Simulation summary

orthorhombic Hf0.5Zr0.5O2 MIM capacitor with (111)-oriented TiN electrodes, 5.6 added O atoms per nm² and one Hf replaced by Mg, z = 3.0 Å from the electrode's outer plane, interface 1, 7 O coordination, 6.3×10¹³ cm⁻² by r²SCAN (remark: one site in one model; not checked against measurements) -> formation energy at the electrode's Fermi level (against hcp Mg and hcp Hf) -0.50 eV
La at Hf's lattice site in an m-HfO2(001) stack between TiN(111) electrodes, z = 2.7 Å from the electrode's outer plane, interface 1, 6 O coordination, 6.3×10¹³ cm⁻² by r²SCAN (remark: one site in one model; not checked against measurements) -> formation energy at the electrode's Fermi level (against double hcp La and hcp Hf) -0.10 eV
an O vacancy in a stack of amorphous Al2O3 between Mo(110) electrodes, 3.7 Å from the electrode's outer plane at interface 1, in the amorphous Al2O3, at a site bonded to 3 Al, 8.9×10¹³ per cm² by HSE (remark: one site in one model; includes a wider rearrangement of the stack; not checked against measurements) -> formation energy at the electrode's Fermi level (against O2 molecules) 6.52 eV, scavenging energy to move this site's O into the electrode (negative if favourable) (between the electrode's inner atoms) 6.11 eV, energy to move this site's O to the nearer interface (negative if favourable) 2.37 eV
substitutional Al on the Zr site in the TiN(001)/m-ZrO2(010)/TiN(001) MIM stack, O-rich by 5.5 per nm², distance to the outermost electrode plane 3.4 Å, interface 1, in ZrO2 (monoclinic), coordination 7 O, sheet density 9.2×10¹³ cm⁻² by HSE (remark: one site in one model; the defect moves or rebonds away from this site; includes a wider rearrangement of the stack; a hybrid's energy for a metal is a doubtful reference; not checked against measurements) -> formation energy at the electrode's Fermi level (against fcc Al and hcp Zr) 1.40 eV
oxygen vacancy in TaN(001)/amorphous Al2O3/TaN(001) capacitor stack with 4.8 nm⁻² of additional oxygen, in a-Al2O3, 3.7 Å from the outermost atomic plane of the electrode at interface 2, coordinated by 3 Al, 8.0×10¹³ cm⁻² by LAK (remark: one site in one model; includes a wider rearrangement of the stack; not checked against measurements) -> formation energy at the electrode's Fermi level (against O2 molecules) 6.40 eV, scavenging energy to move this site's O into the electrode (negative if favourable) (between the electrode's inner atoms) 4.94 eV, energy to move this site's O to the nearer interface (negative if favourable) 3.27 eV
substitutional F_O in the a-SiO2-based stack between TaN(001) electrodes, O excess 4.0 nm⁻², 2.5 Å from the outermost atomic plane of the electrode at interface 1, coordinated by 1 Si and 1 Ta, 8.0×10¹³ cm⁻² by HSE (remark: one site in one model; not checked against measurements) -> formation energy at the electrode's Fermi level (against F2 molecules and O2 molecules) 0.16 eV
Al on Hf's site in a stack of monoclinic HfO2(010) between Mo(110) electrodes with 5.6 more O per nm², 3.3 Å from the electrode's outer plane at interface 1, in the monoclinic HfO2, at a site bonded to 7 O, 9.4×10¹³ per cm² by LAK (remark: one site in one model; includes another atom's leaving its site; not checked against measurements) -> formation energy at the electrode's Fermi level (against fcc Al and hcp Hf) 1.89 eV
fluorine interstitial in an amorphous HfO2 capacitor stack with Pt(111) electrodes, interface 1, 1.9 Å from the electrode's surface plane, 9.9×10¹³ /cm² by r²SCAN (remark: one site in one model; only metastable here; not checked against measurements) -> formation energy at the electrode's Fermi level (against F2 molecules) -2.56 eV